First-principles data

compound  case  functional  remark  minimum Al–Al bond length [Å]  longest Al–Al bond length [Å]  shortest Al–O bond length to the adsorbate [Å]  maximum Al–O bond distance to the adsorbate [Å]
bare Al(111) surface  surface Al atom (bonded to 8 Al, and to 2 O of the adsorbate; 0.2 Å above the adsorbate-free surface's top heavy atom) beside reacted dicobalt hexacarbonyl tert-butylacetylene (rearranged), coverage = 0.91/nm2  r²SCAN+rVV10  other products may be lower  2.77  3.00  1.93  1.97